Calculated properties

Crystal & Space group & Theory & Calculated smallest direct gap [eV] \\
\hline
Cr1 O12 W3 & Cm, monoclinic & r²SCAN & 1.434 \\